crystal, space group, system, functional, remark, result, lab value
ZrVGa, P4/nmm, keeping the ZrVSi lattice, PET-OMAD-S (machine-learned potential), without LO-TO splitting, highest-frequency Γ mode without LO–TO splitting 295 cm-1, -
Hg₆Se₄TeS, Cm, -, PET-OMAD-S+D3(BJ) (machine-learned potential), -, Γ-point frequency of the computational cell's topmost phonon branch 259.1 cm-1; formation energy referenced to the P3m1 phases of Hg₃Se₂Te and Hg₃Se₂S -1.050 meV/atom, -
Pt₂Cu₃, C2/m, -, AM05, -, volume 12.9 A^3/atom, -
Bi2GeO5, Cmc21, +1% biaxial strain in the (001) plane, HSE06, -, theoretical Eg (direct) 3.865 eV, "Bi2GeO5 (orthorhombic, Cmc21): optical gap = 3.35 eV (powder, nanostructure, from absorption edge near 370 nm, nanosheet microflowers, UV-vis diffuse reflectance)"
CsRbNa₄Cu₂S₄, Cmmm, -, BEEF-vdW, -, hole conductivity effective mass (directional harmonic mean) 1.741 m_0; Γ-point frequency of the computational cell's topmost phonon branch 401.1 cm-1, -
In3P2As, Pmn21, -, r2SCAN, -, hole conductivity effective mass (directional harmonic mean) 0.128 m_0; Hill shear modulus 32.78 GPa; E_VRH 84.13 GPa; Poisson's ratio (Hill) 0.283; Vickers hardness predicted by an empirical model 4.949 GPa, -
CaRh₂GaSi, I4mm, at a pressure of 5 GPa, HISS+SOC, -, volume 16.6 A^3/atom, -
Sn₃Pb₅, P4̄3m, -, HSE06, -, volume 39.2 A^3/atom, -